Simulation summary

As measured, SrAl2O4 (P21) has a refractive index of 1.663 (at 589 nm, greatest principal value). With TM, we obtain for monoclinic SrAl2O4 an energy at which optical absorption first reaches 10 per micrometre of 5.613 eV, a reflectance at 589 nm of 7.388 %, a real part of the complex refractive index at 589 nm of 1.747, a 589 nm extinction coefficient of 0.000, a real part of the complex refractive index at 193 nm of 2.155 and a 193 nm extinction coefficient of 0.286.
Calculations on TiPt3S3Se5 [P3m1, no. 156] with PBEsol+DMFT yield a max. long-lived d moment (PM state) of 0.038 μB and an instantaneous d-shell moment (maximum over sites) of 1.456 μB.
With DFT-PBEsol, we obtain for Fr3YLu2S6 [C2/m, no. 12] (at p = 1 GPa) a hole eff. mass (directional harmonic avg.) of 0.522 m0.
Calculations on ordered Al2Sn0.5Ge0.5Te [I-4, no. 82] (-1.2% [110] uniaxial strain) with MACE-MPA-0 (machine-learned potential) yield an atomic volume of 28.8 Å³/atom.
With HISS, we obtain for ScPtCo2 [P4/mmm, no. 123] (parallel magnetic moments) a calculated bandgap energy of 0.00 eV.
With DFT-r2SCAN, we obtain for ordered Hg0.6Cd0.4S [R-3m, no. 166] a theoretical density of 7.846 g/cm^3, an average nearest-neighbor distance of 2.742 Å, a lattice parameter along the a axis of 3.894 Å, a unit-cell parameter c of 47.72 Å and an average distance from the S site to its 6 nearest neighbors of 2.754 Å.
Calculations on Ag2CdGeS3Te [P1, no. 1] with DFT-r2SCAN yield an atomic volume of 24.9 Å³/atom.
Calculations on Ge3Sn8C [P3m1, no. 156] ((0001) plane strained biaxially by +3%) with MS2 yield a calculated bandgap energy of 0.00 eV.